Crystal	Case	Functional	Remark	Result
AlH$_3$Cl* + ScCl$_2$* → AlH$_2$Cl* + ScHCl$_2$* step on the (111) surface of Al$_3$Sc with mixed Al/Sc termination	-	harmonic transition-state theory on RPBE//rev-vdW-DF2	the barrier may be too low, as DFT didn't follow the whole path	log10 of the backward rate constant in site⁻¹ s⁻¹ at 300 °C and unit coverages 10.4
SiI$_3$OC(CH$_3$)(CHC(CH$_3$)(O))(ads) → SiI$_2$OC(CH$_3$)(CHC(CH$_3$)(O))(ads) + I(ads) on CoSi$_2$(111) (Si-terminated)	-	harmonic transition-state theory on rev-vdW-DF2	this method missed its lab check on barriers	log10 of the backward rate constant in site⁻¹ s⁻¹ at 300 °C and unit coverages -5.0; log10 of the reactive sticking probability at 300 °C 0.0
surface reaction CH$_3$C(C)CH$_2$(ads) → CH$_2$CC(ads) + CH$_3$(ads) on Mo/N-terminated β-Mo$_2$N(001)	-	harmonic transition-state theory on rev-vdW-DF2	this method missed its lab check on barriers; the program warned about an electronic state	log10 of the backward rate constant in site⁻¹ s⁻¹ at 300 °C and unit coverages 4.1
reaction SiH3SiH2SiH2* → SiH2SiH2* + SiH3* on Si/Ti-terminated C54-TiSi2(131) (axes a < b < c)	-	harmonic transition-state theory on r2SCAN+rVV10//rev-vdW-DF2	the same calculation in rev-vdW-DF2 missed its lab check on barriers; the path may not begin at the reactant's pose	log10 of the backward rate constant in site⁻¹ s⁻¹ at 300 °C and unit coverages 1.1
dissociation of adsorbed SiClCH₃ into SiCH₃* and Cl* on Si-terminated t-MoSi₂(112) (tetragonal)	-	harmonic transition-state theory on RPBE//rev-vdW-DF2	the surface itself rearranges	log10 of the backward rate constant in site⁻¹ s⁻¹ at 300 °C and unit coverages 5.8
H-transfer step from adsorbed W(C$_2$H$_5$)F$_5$ to the W(110) surface, W(C$_2$H$_5$)F$_5$* → W(C$_2$H$_4$)F$_5$* + H*	-	harmonic transition-state theory on optB88-vdW//rev-vdW-DF2	the same calculation in rev-vdW-DF2 missed its lab check on barriers; a bond is so stretched that an adsorbate may be little more than its pieces; only an estimate, as no saddle converged; a reactant or product has no intact minimum	log10 of the backward rate constant in site⁻¹ s⁻¹ at 300 °C and unit coverages 3.0
surface reaction H$_2$(ad) → 2 H(ad) on Mo(110) with coadsorbed (CH$_3$)$_3$CN (1.7 nm⁻²)	1.75 nm² cell	harmonic transition-state theory on RPBE//rev-vdW-DF2	-	log10 of the backward rate constant in site⁻¹ s⁻¹ at 300 °C and unit coverages 4.3; log10 of the reactive uptake coefficient at 300 °C, excluding site blocking by the layer -0.3
the reaction SiCl3OC(CH3)(CHC(CH3)(O))* → SiCl2OC(CH3)(CHC(CH3)(O))* + Cl* on Si-terminated NiSi2(111)	-	harmonic transition-state theory on r2SCAN+rVV10//rev-vdW-DF2	the same calculation in rev-vdW-DF2 missed its lab check on barriers	log10 of the backward rate constant in site⁻¹ s⁻¹ at 300 °C and unit coverages -6.4; log10 of the reactive sticking probability at 300 °C -0.4
the reaction H2* + F* → HF* + H* on Al-terminated RuAl(100)	-	harmonic transition-state theory on rev-vdW-DF2	this method missed its lab check on barriers; a lower minimum than the products' lies just after the saddle	log10 of the backward rate constant in site⁻¹ s⁻¹ at 300 °C and unit coverages 13.1
H-transfer step from adsorbed CH$_3$C(CH)OH to the Ir(111) surface, CH$_3$C(CH)OH* → CH$_3$C(C)OH* + H*	-	harmonic transition-state theory on RPBE//rev-vdW-DF2	-	log10 of the backward rate constant in site⁻¹ s⁻¹ at 300 °C and unit coverages 4.5
reaction H2O* + O* → 2 OH* on Ru(0001) precovered with 11.8 O per nm²	1.02 nm² cell	harmonic transition-state theory on r2SCAN+rVV10//rev-vdW-DF2	the same calculation in rev-vdW-DF2 missed its lab check on clean surfaces' barriers	log10 of the backward rate constant in site⁻¹ s⁻¹ at 300 °C and unit coverages 9.7
the reaction CHC* → C2* + H* on Co/Si-terminated CoSi(100) precovered with 13.7 Si per nm²	1.17 nm² cell	harmonic transition-state theory on r2SCAN+rVV10//rev-vdW-DF2	the same calculation in rev-vdW-DF2 missed its lab check on clean surfaces' barriers; the surface itself rearranges; the layer rearranges into a higher form than its reference, and a lower one may exist; the slab's lower magnetic state isn't used	log10 of the backward rate constant in site⁻¹ s⁻¹ at 300 °C and unit coverages 2.5
surface dissociation step Al(CH$_3$)$_2$Cl$_2$* + * → Al(CH$_3$)$_2$Cl* + Cl* on Al/Co-terminated CoAl(110)	-	harmonic transition-state theory on RPBE//rev-vdW-DF2	-	log10 of the backward rate constant in site⁻¹ s⁻¹ at 300 °C and unit coverages 11.0
reaction tmeda* → CH3N(CH3)CH2CHN(CH3)CH3* + H* on Ni/Si-terminated NiSi(010) (axes b < a < c)	tmeda: tetramethylethylenediamine	harmonic transition-state theory on RPBE//rev-vdW-DF2	-	log10 of the backward rate constant in site⁻¹ s⁻¹ at 300 °C and unit coverages 2.2; log10 of the reactive sticking probability at 300 °C -16.1
Langmuir–Hinshelwood reaction between Al(N(CH₃)₂)2* and TiI₄* giving Al(N(CH₃)₂)2I* and TiI₃* on an Al-terminated γ-TiAl(110) slab	-	harmonic transition-state theory on rev-vdW-DF2	this method missed its lab check on barriers; the program warned about an electronic state; close to its periodic image, so may depend on the cell's size	log10 of the backward rate constant in site⁻¹ s⁻¹ at 300 °C and unit coverages 0.1
surface decomposition of Ta(CH$_3$)$_2$Cl* to Ta(CH$_3$)$_2$* + Cl* on the Si termination of TaSi$_2$(10-12)	-	harmonic transition-state theory on r2SCAN+rVV10//rev-vdW-DF2	the same calculation in rev-vdW-DF2 missed its lab check on barriers	log10 of the backward rate constant in site⁻¹ s⁻¹ at 300 °C and unit coverages 8.1